Computed values

Crystal & Symmetry & Case & expt. & Theory & Result \\
\hline
(001) Cr8InCd3AsSe3S12 surface & Pm & - & - & r²SCAN & surface energy 0.73 J/m² \\
LiBe3O5B & P21 & - & - & HSE & calculated band gap 8.48 eV \\
TiHf3N5 & C2/m & - & - & r²SCAN & volume 11.3 Å³ per atom \\
LiBi2 & C2/m & - & - & r2SCAN+rVV10 & net magnetic moment 0.00 μB per atom \\
MoMn2O6 & Pbcn & - & - & r2SCAN+U & formation energy -1.96 eV per atom \\
(010) ZnBeP2 surface & Pca21 & - & - & r²SCAN & ionization potential 5.69 eV \\
ZnNi7 & Fm-3m & - & - & GGA-PBEsol & formation energy -0.07 eV per atom \\
RbU2O6 & P4mm & - & - & r2SCAN+U & bulk modulus 147 GPa \\
beryllium fluoride & P21/c & - & BeF2 (phase not stated): formation enthalpy = -1011.7 kJ/mol (298 K) & r2SCAN0 & formation energy -3.60 eV per atom \\
ZnHg2Te3 & Cc & - & - & r2SCAN+rVV10 & shear modulus 17 GPa; Young's modulus 44 GPa \\
CoScZrO5 & P21/c & - & - & r2SCAN+U & formation energy -3.00 eV per atom \\
Ti2MoFe6 & R-3m & double counting: fixed, bands: pbesol, kelvin: 600 & - & PBEsol+DMFT at 600 K with a fixed double counting, paramagnetic & paramagnet's gap by DMFT 0.0 eV; mass enhancement by DMFT 1.62; electronic heat capacity coefficient γ by DMFT, per formula unit 54.0 mJ/(mol K²); paramagnet's largest lasting local moment along one axis by DMFT 0.60 μB; largest instantaneous local moment along one axis by DMFT 1.89 μB \\